Computed values

| Crystal | Symmetry | System | Theory | min. optical phonon freq. at Γ (imag. as negative) [cm-1] |
|---|---|---|---|---|
| Li2CdSiSe4 | I-4, tetragonal | -2.4% uniaxial strain along [100] | PET-OMat-S (machine-learned potential) | 57.21 |
| Ti5Ta | P-1 | - | r²SCAN | -75.33 |